Within r2SCAN+rVV10, dicarbonyl(methylcyclopentadienyl)(nitrosyl)molybdenum adsorbed on a full inhibitor layer of bis(dimethylamino)dimethylsilane (bound by SiMe2(NMe2)2 → SiC4H12N* + C2H6N*; 1.3 per nm²), less one molecule per cell, on clean W(110) (simulation cell cross-section 1.48 nm²) is found to have a minimum N(molecule)–W(surface) distance of 2.06 Å, a minimum C(molecule)–W(surface) distance of 2.10 Å, a minimum Mo(molecule)–W(surface) distance of 2.69 Å, a precursor Mo height relative to the top of the undisturbed layer (highest heavy atom) of -1.3 Å and a net charge of the adsorbed molecule by Bader charge analysis of -2.51 e.